DFT results

formula & symmetry & case & method & remark & lowest plasmon energy ħω_p (highest-conductivity or averaged polarization) [eV] \\
\hline
monoclinic NbSeS & Cm & - & r2SCAN, for the best-conducting or the mean polarisation & above a zero of ε1 at 2.58 eV that is too damped to count & 21.04 \\
hexagonal Li$_{4}$PdPt$_{3}$ & P$\bar{6}$m2 & - & r2SCAN, for the best-conducting or the mean polarisation & - & 10.19 \\
cubic LuScPt$_{2}$ & Fm$\bar{3}$m & wavelength: 633, thickness: 10 & PBEsol, for the best-conducting or the mean polarisation & above a zero of ε1 at 2.71 eV that is too damped to count & 12.31 \\
hexagonal Li$_{5}$Pt$_{3}$Sb$_{3}$ & P6$_{3}$/mmc & - & r2SCAN, for the best-conducting or the mean polarisation & above a zero of ε1 at 2.77 eV that is too damped to count & 15.52 \\
rhombohedral Zr$_{3}$C$_{2}$Bi$_{2}$ & R$\bar{3}$m & - & r2SCAN+rVV10, for the best-conducting or the mean polarisation & - & 16.60 \\
orthorhombic Sc$_{3}$NiC$_{4}$ & Immm & wavelength: 550, thickness: 10 & r2SCAN, for the best-conducting or the mean polarisation & - & 13.13 \\
tetragonal ThBi$_{4}$Te & P4/nmm & - & r2SCAN, for the best-conducting or the mean polarisation & - & 15.37 \\
tetragonal CaIn$_{4}$Sn$_{3}$ & P4/mmm & wavelength: 532, thickness: 10 & PBE, for the best-conducting or the mean polarisation & - & 11.60 \\
Hg3TaS2 & R3m & wavelength: 633, thickness: 10 & r2SCAN, for the best-conducting or the mean polarisation & - & 12.70 \\
rhombohedral Sr$_{5}$Ag$_{6}$Te$_{2}$ & R$\bar{3}$m & wavelength: 633, thickness: 10 & r2SCAN+rVV10, for the best-conducting or the mean polarisation & - & 9.58 \\
tetragonal HfCo$_{2}$Si$_{2}$ & I4/mmm & - & r2SCAN, for the best-conducting or the mean polarisation & above a zero of ε1 at 1.97 eV that is too damped to count & 20.20 \\
cubic ordered PtGa$_{0.5}$Al$_{1.5}$ & Pn$\bar{3}$m & - & r2SCAN+rVV10, for the best-conducting or the mean polarisation & - & 3.00 \\
tetragonal MgPd$_{2}$Sn & I4/mmm & - & r2SCAN, for the best-conducting or the mean polarisation & above a zero of ε1 at 2.62 eV that is too damped to count & 15.02 \\
cubic AcAu$_{2}$In & Fm$\bar{3}$m & - & r2SCAN, for the best-conducting or the mean polarisation & - & 11.92 \\
rhombohedral Hf$_{2}$TiN$_{2}$Cl$_{2}$ & R3m & - & r2SCAN+rVV10, for the best-conducting or the mean polarisation & - & 3.54 \\
hexagonal BaAgSn & P6$_{3}$/mmc & - & r2SCAN+rVV10, for the best-conducting or the mean polarisation & - & 2.78 \\